| Compound | Case | Functional | Remark | Mean length of the stretching bonds [Å] | Cartesian force constant between the bond's two atoms (along the bond) [eV/Å²] | Share of the named motion in the band [%] |
|---|---|---|---|---|---|---|
| amorphous SiO2 with 4.1 OH/nm² | band of the antisymmetric Si-Cl stretch of Cl bonded to Si (one mode per cell) at the reacting site before the step O-H* + O-Si(nPr)Cl2* → (O)2Si(nPr)Cl* + HCl (earlier: Si(nPr)Cl3 binds at O-H and loses Cl as HCl), 1.5 nm² supercell | r2SCAN+rVV10 | one small patch, and a learned potential made the glass | 2.051 | 14.1 | 78 |